DFT results

compound; symmetry; case; functional; remark; result
MgV1.5Al0.5O4; I41/a; random alloy; r2SCAN+U; -; "net spin moment 0.00 μB/atom; volume above Vegard's law 0.1 %"
LaCuBi₂ intermetallic; P4/nmm; -; r2SCAN+rVV10; -; "shear modulus 23.4 GPa; Young's modulus 62.6 GPa; universal anisotropy index 1.4"
Zr₂Cr₃Fe intermetallic; C2/m; -; r2SCAN with spin–orbit coupling; -; "magnetic anisotropy constant 0.40 MJ/m³; magnetic anisotropy energy 0.061 meV per magnetic atom"
monoclinic ZrO2; P21/c; N on O's site next to Sr on Zr's site; PBE0; N_O–Sr_Zr(+5) may not be converged; transition level above valence band (+5/+3) 0.87 eV